DFT results

## Ti3Mo3C5 [No. 8]
PET-OMAD-S (machine-learned potential) results
lowest optical phonon frequency at Γ (imaginary shown as negative): 166.5 1/cm

## CaF2-type cobalt disilicide, (111) biaxial strain, ε = -0.5%
SevenNet-l3i5 (machine-learned potential) results
lowest optical phonon frequency at Γ (imaginary shown as negative): 287.7 1/cm

## ordered Cd0.5Hg0.5Se [No. 115], in the ZnHgSe2 lattice
PET-OMAD-S (machine-learned potential) results
lowest optical phonon frequency at Γ (imaginary shown as negative): -32.22 1/cm

## ordered Ge0.25Si0.75O2 [No. 65], (010) biaxial strain, ε = -1.5%
PET-MAD-S 1.6 (machine-learned potential) results
lowest optical phonon frequency at Γ (imaginary shown as negative): 203.7 1/cm

## Al2S2Te [I41md]
SevenNet-0 (machine-learned potential) results
lowest optical phonon frequency at Γ (imaginary shown as negative): 55.33 1/cm

## AlBAsSb [No. 160]
PET-OMat-S (machine-learned potential) results
lowest optical phonon frequency at Γ (imaginary shown as negative): 44.98 1/cm

## KNaHI [No. 99]
r²SCAN results
lowest optical phonon frequency at Γ (imaginary shown as negative): 43.63 1/cm

## ordered Mo5Ge1.5Si1.5 [No. 42]
PET-OMat-S (machine-learned potential) results
lowest optical phonon frequency at Γ (imaginary shown as negative): 104.2 1/cm

## Y2BiO2 [No. 139]
GGA-PBEsol results
lowest optical phonon frequency at Γ (imaginary shown as negative): 62.15 1/cm

## SrCaSbI [No. 47]
DFT-LDA results
lowest optical phonon frequency at Γ (imaginary shown as negative): 41.74 1/cm

## SnZnPF [No. 123]
r²SCAN results
lowest optical phonon frequency at Γ (imaginary shown as negative): -68.79 1/cm

## tungsten disulfide [No. 194], ε_[11-20] = +2%, uniaxial
r²SCAN+D3(BJ) results
lowest optical phonon frequency at Γ (imaginary shown as negative): 24.88 1/cm